Calculated properties

| compound | space group | case | method | remark | result | measured |
|---|---|---|---|---|---|---|
| Ba2Cd3AgGe4 | #21 | - | DFT-LDA | doubtful: it includes the strain energy of another functional's geometry | enthalpy of formation -0.44 eV atom⁻¹ | - |
| AuSb2 | #58 | - | GGA-PBEsol | - | N(E) within ~0.2 eV of EF 0.467 states/eV per atom | - |
| ZrRuRhGa | #216 | - | r²SCAN | doubtful | ρ(300 K) 17.6 micro-ohm cm | - |
| Ba2ScO3 | Immm | - | r²SCAN | - | unit cell dimension a 3.849 Å; b-axis lattice constant 4.184 Å; c-axis length 13.75 Å; mass density 5.513 g cm⁻³; mean NN distance 2.299 Å; minimum distance from Ba to its nearest neighbors 2.712 Å | - |
| Pd2HgCu3 | #123 | - | HSE | - | V/N 14.4 Å³/atom | - |
| MgTaNi2 | P4/mmm | - | r²SCAN | - | V/N 14.8 Å³/atom | - |
| SrRuCdH6 | #160 | - | WC | - | enthalpy of formation -0.34 eV atom⁻¹ | - |
| tetragonal BaPbO3 | I4/mcm | - | GGA-PBEsol | - | enthalpy of formation -1.78 eV atom⁻¹ | - |
| CoSi2 | #140 | at 4.5 GPa | HSE | - | computed E_gap 0.00 eV | - |
| Ca3Mn2O5 | #71 | - | HSE | - | computed E_gap 0.00 eV | - |
| K3Ca2F7 | #139 | - | r²SCAN | without LO-TO splitting | maximum zone-center phonon frequency (no LO-TO splitting) 453 cm^-1 | - |
| YOs2GeAs | #107 | - | r²SCAN | - | lowest optical-branch frequency at the BZ center (negative for an imaginary mode) 106.7 cm^-1 | - |
| GaAlAs2 | #160 | - | PET-OMat-S (machine-learned potential) | - | lowest optical-branch frequency at the BZ center (negative for an imaginary mode) 51.61 cm^-1 | - |
| InGa3Al2As6 | #25 | - | PET-OMAD-S (machine-learned potential) | - | incompressibility 62 GPa | - |
| BaEu4Mg | P4/mmm | - | GGA-PBEsol | - | computed E_gap 0.00 eV | - |
| BaAgAuF6 | #5 | - | HSE | - | lowest optical-branch frequency at the BZ center (negative for an imaginary mode) 32.53 cm^-1 | - |
| Al2CO | #115 | - | r²SCAN | - | directional harmonic mean hole mass ⟨1/mh*⟩⁻¹ 0.698 m_e; G_VRH 104.7 GPa; E_VRH 259.2 GPa; C11 353.6 GPa; C12 71.83 GPa | - |
| BaTiNb2O8 | #12 | - | r²SCAN | - | enthalpy of formation -3.05 eV atom⁻¹ | - |
| MoNi2Ga | P4/mmm | - | BEEF-vdW | - | computed E_gap 0.00 eV | - |
| Cu2Al2Se3Te | #5 | - | PET-MAD-S 1.6 (machine-learned potential) | - | lowest optical-branch frequency at the BZ center (negative for an imaginary mode) 55.42 cm^-1 | - |
| RbNaTl2BrCl3 | #6 | - | HSE | - | computed E_gap 4.19 eV | - |
| SrMgSe2 | #166 | - | r²SCAN | - | directional harmonic mean hole mass ⟨1/mh*⟩⁻¹ 0.415 m_e | - |
| Cu10InSn | #12 | (010)-plane biaxial strain: -0.8% | r²SCAN | - | V/N 13.0 Å³/atom | - |
| Al7N4Sb3 | #160 | - | GGA-PBEsol | doubtful | N(E) within ~0.4 eV of EF 0.216 states/eV per atom | - |
| VTe2 | P-3m1 | +3.6% shear strain between [1-100] and [0001] | HSE06+D3(BJ) | - | computed E_gap 0.00 eV | - |
| In2Al2PAs3 | #160 | sheared by +1.12% between the [1-100] and [11-20] axes | r²SCAN | without LO-TO splitting | maximum zone-center phonon frequency (no LO-TO splitting) 373 cm^-1 | - |
| SrCu2O2 | #141 | +1.6% strain applied along the [110] axis | DFT-LDA | - | computed minimum direct band gap 1.617 eV | unstrained SrCu2O2 (I41/amd): band gap 3.3 eV (298 K) |
| Mg5HgO6 | #12 | - | r2SCAN+D3(BJ)-ATM | - | enthalpy of formation -2.47 eV atom⁻¹ | - |
| PdSn | #63 | - | SevenNet-l3i5 (machine-learned potential) | - | lowest optical-branch frequency at the BZ center (negative for an imaginary mode) 50.81 cm^-1 | - |
| ZnTeO4 | #13 | (010)-plane biaxial strain: +2.4% | HSE | - | lowest optical-branch frequency at the BZ center (negative for an imaginary mode) 100.8 cm^-1 | - |
| HfCu3S4 | P-43m | - | r2SCAN+SOC | - | enthalpy of formation -0.72 eV atom⁻¹ | - |
| Sn4SiGe3 | #25 | - | PET-MAD-S 1.6 (machine-learned potential) | - | lowest optical-branch frequency at the BZ center (negative for an imaginary mode) 36.36 cm^-1 | - |